DFT results

L12 MnPt3 (Pm-3m) by DFT (r2SCAN) → abs. cross section per particle volume (small sphere in water, 400–700 nm) 10 μm²/μm³, abs. cross section per particle volume (small sphere in water, 700–1350 nm) 4.5 μm²/μm³
Y4GeTe3 (Cmmm) by r2SCAN+rVV10 → rigidity modulus 39.9 GPa, Young's modulus 99.9 GPa, transverse contraction ratio 0.25, crystal density 5.97 g/cm³, bulk modulus under hydrostatic loading 66.6 GPa, universal elastic anisotropy (A_U) 1.2